## CuZnGaSe3 [Cm], (010) surface, 5.9 Å film
MS1 results
ionization energy: 5.1 eV

## monoclinic GaNa5Ge2(100) slab [No. 11], 11.1 Å film
HSE06 results
ionization energy: 2.6 eV

## Cd3HgS2Te2 [P3m1], (11-20) surface, 6.5 Å film
r2SCAN+D3(BJ) results
ionization energy: 5.7 eV

## SrCaTi2O6 [I-42m], (100) surface, 10.8 Å film
LDA+U results
ionization energy: 6.4 eV